We ran r²SCAN on NbCoP (space group Pnma) and found that its r.m.s. amplitude of vibration of phosphorus parallel to the a axis at 298 K is 0.057 angstrom, its rms displacement u_rms of P along [010] at T = 298 K is 0.055 angstrom and its P c-axis RMS displacement at 298 K is 0.063 angstrom. We ran r2SCAN+U on Ni₃VO₄(AsO₄) (space group C2/m) and found that its r.m.s. amplitude of vibration of nickel parallel to the a axis at 298 K is 0.070 angstrom, its rms displacement u_rms of Ni along [010] at T = 298 K is 0.065 angstrom, its Ni c-axis RMS displacement at 298 K is 0.066 angstrom, its r.m.s. amplitude of vibration of vanadium parallel to the a axis at 298 K is 0.058 angstrom, its rms displacement u_rms of V along [010] at T = 298 K is 0.062 angstrom and its V c-axis RMS displacement at 298 K is 0.059 angstrom. When Cd2P3I (space group C2/c) is calculated with r²SCAN, the r.m.s. amplitude of vibration of cadmium parallel to the a axis at 298 K is 0.116 angstrom, the rms displacement u_rms of Cd along [010] at T = 298 K is 0.117 angstrom, the Cd c-axis RMS displacement at 298 K is 0.129 angstrom, the r.m.s. amplitude of vibration of phosphorus parallel to the a axis at 298 K is 0.093 angstrom, the rms displacement u_rms of P along [010] at T = 298 K is 0.090 angstrom and the P c-axis RMS displacement at 298 K is 0.089 angstrom. When CrZrSnO₆ (space group P4₂nm) is calculated with r2SCAN+U, the O c-axis RMS displacement at 298 K is 0.070 angstrom and the rms thermal displacement of O atoms normal to the c axis at 298 K is 0.078 angstrom. When Ba₃TlBr (space group P2₁/m) is calculated with r2SCAN+rVV10, the r.m.s. amplitude of vibration of bromine parallel to the a axis at 298 K is 0.146 angstrom, the rms displacement u_rms of Br along [010] at T = 298 K is 0.149 angstrom and the Br c-axis RMS displacement at 298 K is 0.161 angstrom. We ran r²SCAN on CaRh₂P₂ (space group I4/mmm) and found that its Ca c-axis RMS displacement at 298 K is 0.074 angstrom, its rms thermal displacement of Ca atoms normal to the c axis at 298 K is 0.079 angstrom, its Rh c-axis RMS displacement at 298 K is 0.077 angstrom, its rms thermal displacement of Rh atoms normal to the c axis at 298 K is 0.065 angstrom, its P c-axis RMS displacement at 298 K is 0.069 angstrom and its rms thermal displacement of P atoms normal to the c axis at 298 K is 0.068 angstrom. When C₁₀H₆CoN₆NaO₈ (space group P-1) is calculated with r2SCAN+rVV10, the r.m.s. amplitude of vibration of sodium parallel to the a axis at 298 K is 0.151 angstrom, the rms displacement u_rms of Na along [010] at T = 298 K is 0.146 angstrom, the Na c-axis RMS displacement at 298 K is 0.129 angstrom, the r.m.s. amplitude of vibration of cobalt parallel to the a axis at 298 K is 0.118 angstrom, the rms displacement u_rms of Co along [010] at T = 298 K is 0.122 angstrom and the Co c-axis RMS displacement at 298 K is 0.106 angstrom. We ran r2SCAN+U on NiTi₄(PO₄)₆ (space group R-3) and found that its Ni c-axis RMS displacement at 298 K is 0.068 angstrom, its rms thermal displacement of Ni atoms normal to the c axis at 298 K is 0.085 angstrom, its Ti c-axis RMS displacement at 298 K is 0.066 angstrom, its rms thermal displacement of Ti atoms normal to the c axis at 298 K is 0.066 angstrom, its P c-axis RMS displacement at 298 K is 0.073 angstrom and its rms thermal displacement of P atoms normal to the c axis at 298 K is 0.063 angstrom. When BaMnSi₂S₆ (space group C2/c) is calculated with r²SCAN, the r.m.s. amplitude of vibration of barium parallel to the a axis at 298 K is 0.171 angstrom, the rms displacement u_rms of Ba along [010] at T = 298 K is 0.101 angstrom, the Ba c-axis RMS displacement at 298 K is 0.118 angstrom, the r.m.s. amplitude of vibration of manganese parallel to the a axis at 298 K is 0.142 angstrom, the rms displacement u_rms of Mn along [010] at T = 298 K is 0.130 angstrom and the Mn c-axis RMS displacement at 298 K is 0.108 angstrom. We ran r²SCAN on BaIrIn₂ (space group Cmcm) and found that its r.m.s. amplitude of vibration of indium parallel to the a axis at 298 K is 0.092 angstrom, its rms displacement u_rms of In along [010] at T = 298 K is 0.115 angstrom and its In c-axis RMS displacement at 298 K is 0.093 angstrom. When 3R-MoS₂ (space group R3m) is calculated with r2SCAN+rVV10, the Mo c-axis RMS displacement at 298 K is 0.078 angstrom, the rms thermal displacement of Mo atoms normal to the c axis at 298 K is 0.058 angstrom, the S c-axis RMS displacement at 298 K is 0.082 angstrom and the rms thermal displacement of S atoms normal to the c axis at 298 K is 0.072 angstrom. We ran r²SCAN on CaTaF₇ (space group P2₁/m) and found that its r.m.s. amplitude of vibration of calcium parallel to the a axis at 298 K is 0.108 angstrom, its rms displacement u_rms of Ca along [010] at T = 298 K is 0.114 angstrom, its Ca c-axis RMS displacement at 298 K is 0.094 angstrom, its r.m.s. amplitude of vibration of tantalum parallel to the a axis at 298 K is 0.079 angstrom, its rms displacement u_rms of Ta along [010] at T = 298 K is 0.092 angstrom and its Ta c-axis RMS displacement at 298 K is 0.077 angstrom. When MnFeB₃ (space group Cmcm) is calculated with r²SCAN, the r.m.s. amplitude of vibration of manganese parallel to the a axis at 298 K is 0.060 angstrom, the rms displacement u_rms of Mn along [010] at T = 298 K is 0.059 angstrom, the Mn c-axis RMS displacement at 298 K is 0.057 angstrom, the r.m.s. amplitude of vibration of iron parallel to the a axis at 298 K is 0.058 angstrom, the rms displacement u_rms of Fe along [010] at T = 298 K is 0.051 angstrom and the Fe c-axis RMS displacement at 298 K is 0.062 angstrom. We ran r²SCAN on BeSiAsP (space group Cc) and found that its r.m.s. amplitude of vibration of arsenic parallel to the a axis at 298 K is 0.072 angstrom, its rms displacement u_rms of As along [010] at T = 298 K is 0.072 angstrom, its As c-axis RMS displacement at 298 K is 0.073 angstrom, its r.m.s. amplitude of vibration of phosphorus parallel to the a axis at 298 K is 0.073 angstrom, its rms displacement u_rms of P along [010] at T = 298 K is 0.073 angstrom and its P c-axis RMS displacement at 298 K is 0.072 angstrom. We ran r²SCAN on Gd₃CdAlS₇ (space group P6₃) and found that its S c-axis RMS displacement at 298 K is 0.091 angstrom and its rms thermal displacement of S atoms normal to the c axis at 298 K is 0.093 angstrom. We ran r2SCAN+rVV10 on Ba6Zn6ZrS14 (space group I4/mcm) and found that its S c-axis RMS displacement at 298 K is 0.101 angstrom and its rms thermal displacement of S atoms normal to the c axis at 298 K is 0.109 angstrom. We ran r2SCAN+rVV10 on AgRh₂F₁₂ (space group P-1) and found that its r.m.s. amplitude of vibration of silver parallel to the a axis at 298 K is 0.134 angstrom, its rms displacement u_rms of Ag along [010] at T = 298 K is 0.131 angstrom, its Ag c-axis RMS displacement at 298 K is 0.125 angstrom, its r.m.s. amplitude of vibration of rhodium parallel to the a axis at 298 K is 0.133 angstrom, its rms displacement u_rms of Rh along [010] at T = 298 K is 0.133 angstrom and its Rh c-axis RMS displacement at 298 K is 0.128 angstrom. When K2PdSe2 (space group Immm) is calculated with r2SCAN+rVV10, the r.m.s. amplitude of vibration of selenium parallel to the a axis at 298 K is 0.097 angstrom, the rms displacement u_rms of Se along [010] at T = 298 K is 0.092 angstrom and the Se c-axis RMS displacement at 298 K is 0.140 angstrom. We ran r2SCAN+rVV10 on ZrSeS2 (space group P21/m) and found that its r.m.s. amplitude of vibration of zirconium parallel to the a axis at 298 K is 0.085 angstrom, its rms displacement u_rms of Zr along [010] at T = 298 K is 0.068 angstrom, its Zr c-axis RMS displacement at 298 K is 0.089 angstrom, its r.m.s. amplitude of vibration of selenium parallel to the a axis at 298 K is 0.080 angstrom, its rms displacement u_rms of Se along [010] at T = 298 K is 0.083 angstrom and its Se c-axis RMS displacement at 298 K is 0.086 angstrom. We ran r²SCAN on SrGaTaO₅ (space group C2/c) and found that its r.m.s. amplitude of vibration of tantalum parallel to the a axis at 298 K is 0.066 angstrom, its rms displacement u_rms of Ta along [010] at T = 298 K is 0.062 angstrom, its Ta c-axis RMS displacement at 298 K is 0.065 angstrom, its r.m.s. amplitude of vibration of oxygen parallel to the a axis at 298 K is 0.092 angstrom, its rms displacement u_rms of O along [010] at T = 298 K is 0.080 angstrom and its O c-axis RMS displacement at 298 K is 0.096 angstrom. We ran r²SCAN on La₂W₃O₁₂ (space group C2/c) and found that its r.m.s. amplitude of vibration of oxygen parallel to the a axis at 298 K is 0.110 angstrom, its rms displacement u_rms of O along [010] at T = 298 K is 0.109 angstrom and its O c-axis RMS displacement at 298 K is 0.114 angstrom. When Hf₂RuPdSb₂ (space group I-42d) is calculated with r²SCAN, the Sb c-axis RMS displacement at 298 K is 0.065 angstrom and the rms thermal displacement of Sb atoms normal to the c axis at 298 K is 0.065 angstrom. We ran r2SCAN+rVV10 on Tl2MnSnTe4 (space group I-42m) and found that its Tl c-axis RMS displacement at 298 K is 0.183 angstrom, its rms thermal displacement of Tl atoms normal to the c axis at 298 K is 0.211 angstrom, its Mn c-axis RMS displacement at 298 K is 0.117 angstrom, its rms thermal displacement of Mn atoms normal to the c axis at 298 K is 0.165 angstrom, its Sn c-axis RMS displacement at 298 K is 0.110 angstrom and its rms thermal displacement of Sn atoms normal to the c axis at 298 K is 0.138 angstrom. We ran r2SCAN+rVV10 on AgCuZnSiTe₄ (space group I-4) and found that its Si c-axis RMS displacement at 298 K is 0.103 angstrom, its rms thermal displacement of Si atoms normal to the c axis at 298 K is 0.105 angstrom, its Te c-axis RMS displacement at 298 K is 0.111 angstrom and its rms thermal displacement of Te atoms normal to the c axis at 298 K is 0.114 angstrom. When CoGe (space group Pnma) is calculated with r²SCAN, the r.m.s. amplitude of vibration of cobalt parallel to the a axis at 298 K is 0.058 angstrom, the rms displacement u_rms of Co along [010] at T = 298 K is 0.070 angstrom, the Co c-axis RMS displacement at 298 K is 0.062 angstrom, the r.m.s. amplitude of vibration of germanium parallel to the a axis at 298 K is 0.062 angstrom, the rms displacement u_rms of Ge along [010] at T = 298 K is 0.066 angstrom and the Ge c-axis RMS displacement at 298 K is 0.064 angstrom. We ran r2SCAN+U on LiSrCoF6 (space group P21/c) and found that its r.m.s. amplitude of vibration of cobalt parallel to the a axis at 298 K is 0.085 angstrom, its rms displacement u_rms of Co along [010] at T = 298 K is 0.091 angstrom, its Co c-axis RMS displacement at 298 K is 0.094 angstrom, its r.m.s. amplitude of vibration of fluorine parallel to the a axis at 298 K is 0.122 angstrom, its rms displacement u_rms of F along [010] at T = 298 K is 0.122 angstrom and its F c-axis RMS displacement at 298 K is 0.133 angstrom. We ran r2SCAN+rVV10 on delafossite KCeS₂ and found that its K c-axis RMS displacement at 298 K is 0.112 angstrom, its rms thermal displacement of K atoms normal to the c axis at 298 K is 0.127 angstrom, its Ce c-axis RMS displacement at 298 K is 0.099 angstrom, its rms thermal displacement of Ce atoms normal to the c axis at 298 K is 0.078 angstrom, its S c-axis RMS displacement at 298 K is 0.099 angstrom and its rms thermal displacement of S atoms normal to the c axis at 298 K is 0.094 angstrom. We ran r²SCAN on Ca₂RuSbO₆ (space group P2₁/c) and found that its r.m.s. amplitude of vibration of antimony parallel to the a axis at 298 K is 0.055 angstrom, its rms displacement u_rms of Sb along [010] at T = 298 K is 0.053 angstrom, its Sb c-axis RMS displacement at 298 K is 0.055 angstrom, its r.m.s. amplitude of vibration of oxygen parallel to the a axis at 298 K is 0.079 angstrom, its rms displacement u_rms of O along [010] at T = 298 K is 0.080 angstrom and its O c-axis RMS displacement at 298 K is 0.083 angstrom. We ran r²SCAN on LaZnAl₁₁O₁₉ (space group P6₃mc) and found that its O c-axis RMS displacement at 298 K is 0.063 angstrom and its rms thermal displacement of O atoms normal to the c axis at 298 K is 0.062 angstrom. We ran r²SCAN on BaIn₂O₄ (space group Pnma) and found that its r.m.s. amplitude of vibration of oxygen parallel to the a axis at 298 K is 0.080 angstrom, its rms displacement u_rms of O along [010] at T = 298 K is 0.076 angstrom and its O c-axis RMS displacement at 298 K is 0.081 angstrom. When LaCuSe₂ (space group P2/m) is calculated with r2SCAN+rVV10, the r.m.s. amplitude of vibration of selenium parallel to the a axis at 298 K is 0.095 angstrom, the rms displacement u_rms of Se along [010] at T = 298 K is 0.098 angstrom and the Se c-axis RMS displacement at 298 K is 0.103 angstrom. We ran r²SCAN on AgTeO4 (space group P21/c) and found that its r.m.s. amplitude of vibration of oxygen parallel to the a axis at 298 K is 0.084 angstrom, its rms displacement u_rms of O along [010] at T = 298 K is 0.083 angstrom and its O c-axis RMS displacement at 298 K is 0.078 angstrom.